Calculated properties

GGA-PBEsol gives ordered Ca₀.₅Sr₀.₅ZrO₃ [Amm2] an a of 8.187 Å, a b lattice parameter of 5.780 Å, a c-axis lattice parameter of 5.958 Å, a ρ_calc of 4.784 g/cm³, an average distance from each atom to its closest neighbor of 2.099 Å and an average bond length from Ca to its 12 closest atoms of 2.912 Å.
GGA-PBE predicts that Cd substituting for Al in AlBN2 [Cm] (25% Cd) has an a of 6.120 Å, a b lattice parameter of 2.679 Å, a c-axis lattice parameter of 4.983 Å, an average nearest-neighbor distance at the 4-coordinate dopant site of 2.186 Å and a relative change in mean atomic volume of 8.381 %.